According to a mean-field microkinetic model on rev-vdW-DF2 (worse than guessing on published processes), thermal ALD of IrAl on Al/Ir-terminated IrAl(110) from Ir(Me-amd)(CO)2, then AlH3(N(CH3)3) (doses: 10 Pa for 2 s then 100 Pa for 10 s, with 5 s purges, Me-amd: N,N'-dimethylacetamidinate) (remark: this model missed its lab check; growth from the precursor alone may be false; the precursor already loosens a ligand as it lands; the model has no sink for the precursor's carbon, so any that stays limits growth; by-products leave only because the model's crowding weakens their binding; unlimited, CVD-like growth from an endless supply of gas, off the film's composition, with solid C favoured; the amount may depend on the film's assumed reach; the co-reactant alone keeps depositing its own metal) has a net per-cycle Al growth at 200 °C of 1400 atoms/nm², a net per-cycle Ir growth at 200 °C of 24 atoms/nm², a net per-cycle Al growth at 300 °C of 160000 atoms/nm², a net per-cycle Ir growth at 300 °C of 3300 atoms/nm², a net per-cycle Al growth at 400 °C of 4.5e+06 atoms/nm² and a net per-cycle Ir growth at 400 °C of 74000 atoms/nm².
At the a mean-field microkinetic model on rev-vdW-DF2 (worse than guessing on published processes) level, the thermal Al₃Sc ALD sequence ScBr₃/purge/Al(CH₃CH(CH₂)CH₃)3/purge on Al/Sc-terminated Al₃Sc(111) (doses: 10 Pa for 2 s then 100 Pa for 10 s, with 5 s purges) (remark: this model missed its lab check; no growth of Al3Sc; that may be false, as this functional puts deposition too far uphill; not yet steady; growth may be false, as a reactant would probably just condense) shows a net per-cycle Al growth at 100 °C of 0.13 atoms/nm² and a net per-cycle Sc growth at 100 °C of 0.00 atoms/nm².
According to a mean-field microkinetic model on RPBE//rev-vdW-DF2 (worse than guessing on published processes), thermal ALD of NiAl on Al/Ni-terminated NiAl(110) from Ni(Me-amd)2, then AlH3(N(CH3)3) (doses: 10 Pa for 2 s then 100 Pa for 10 s, with 5 s purges, Me-amd: N,N'-dimethylacetamidinate) (remark: this model missed its lab check; growth from the precursor alone may be false; the precursor already loosens a ligand as it lands; the model has no sink for the precursor's carbon, so any that stays limits growth; unlimited, CVD-like growth from an endless supply of gas, off the film's composition, with solid AlN favoured; the co-reactant alone keeps depositing its own metal) has a net per-cycle Al growth at 300 °C of 1.2e+07 atoms/nm², a net per-cycle Ni growth at 300 °C of 7.8 atoms/nm², a net per-cycle Al growth at 400 °C of 1.1e+07 atoms/nm² and a net per-cycle Ni growth at 400 °C of 2.0 atoms/nm².
According to a mean-field microkinetic model on optB88-vdW//rev-vdW-DF2 (worse than guessing on published processes), thermal ALD of RuAl on Al-terminated RuAl(100) from Ru(C6H6)(chd), then Al(N(CH3)2)3, then H2 (doses: 10 Pa for 2 s then 100 Pa for 10 s then 100 Pa for 10 s, with 5 s purges, chd: 1,3-cyclohexadiene) (remark: this model missed its lab check; growth from the precursor alone may be false; the model has no sink for the precursor's carbon, so any that stays limits growth; some by-products' volatility is assumed; no growth of RuAl, with solid C favoured; that may be false, as this functional puts deposition too far uphill) has a net per-cycle Al growth at 100 °C of 0.00 atoms/nm² and a net per-cycle Ru growth at 100 °C of 0.00 atoms/nm².
At the a mean-field microkinetic model on optB88-vdW//rev-vdW-DF2 (worse than guessing on published processes) level, thermal ALD of Al3Ti on Al-terminated Al3Ti(110) from Ti(N(CH3)2)3Cp, then AlI3, then H2 (doses: 10 Pa for 2 s then 100 Pa for 10 s then 100 Pa for 10 s, with 5 s purges) (remark: this model missed its lab check; the model has no sink for the precursor's carbon, so any that stays limits growth; saturation is unsure, as dense layers rebuild the surface; etching, with solid TiC favoured; that may be false, as this functional puts deposition too far uphill; the amount may depend on the film's assumed reach) shows a net per-cycle Al growth at 300 °C of -7.7 atoms/nm², a net per-cycle Ti growth at 300 °C of -2.6 atoms/nm², a net per-cycle Al growth at 400 °C of -11 atoms/nm² and a net per-cycle Ti growth at 400 °C of -3.8 atoms/nm².
At the a mean-field microkinetic model on r2SCAN+rVV10//rev-vdW-DF2 (worse than guessing on published processes) level, thermal ALD of CoAl on Al/Co-terminated CoAl(110) from Co(acac)3, then Al(CH3CH(CH2)CH3)3 (doses: 10 Pa for 2 s then 100 Pa for 10 s, with 5 s purges, acac: acetylacetonate) (remark: this model missed its lab check; the model has no sink for the precursor's carbon, so any that stays limits growth; the slab's lower magnetic state isn't used; no growth of CoAl, with solid Al2O3 favoured; that may be false, as this functional puts deposition too far uphill; not yet steady) shows a net per-cycle Al growth at 200 °C of 0.047 atoms/nm², a net per-cycle Co growth at 200 °C of 0.00 atoms/nm², a net per-cycle Al growth at 400 °C of 0.11 atoms/nm² and a net per-cycle Co growth at 400 °C of 0.00 atoms/nm².
According to a mean-field microkinetic model on rev-vdW-DF2 (worse than guessing on published processes), thermal ALD of Al3Ta on Al-terminated Al3Ta(110) from TaCp(CO)4, then Al(CH3CH(CH2)CH3)3 (doses: 10 Pa for 2 s then 100 Pa for 10 s, with 5 s purges) (remark: this model missed its lab check; the model has no sink for the precursor's carbon, so any that stays limits growth; saturation is unsure, as dense layers rebuild the surface; the cycles deposit an excess of the co-reactant's metal, with solid C favoured; the co-reactant alone keeps depositing its own metal) has a net per-cycle Al growth at 200 °C of 120 atoms/nm² and a net per-cycle Ta growth at 200 °C of 0.00 atoms/nm².
According to a mean-field microkinetic model on RPBE//rev-vdW-DF2 (worse than guessing on published processes), TiAl on Al-terminated γ-TiAl(110) (thermal ALD, dosing order: Ti(CH₃CH(CH₃)O)4, Al(CH₃)₂Cl, H₂) (doses: 10 Pa for 2 s then 100 Pa for 10 s then 100 Pa for 10 s, with 5 s purges) (remark: this model missed its lab check; the model has no sink for the precursor's carbon, so any that stays limits growth; some by-products' volatility is assumed; saturation is unsure, as dense layers rebuild the surface; no growth of TiAl, with solid TiC favoured; that may be false, as this functional puts deposition too far uphill) has a net per-cycle Al growth at 100 °C of 0.00 atoms/nm² and a net per-cycle Ti growth at 100 °C of 0.00 atoms/nm².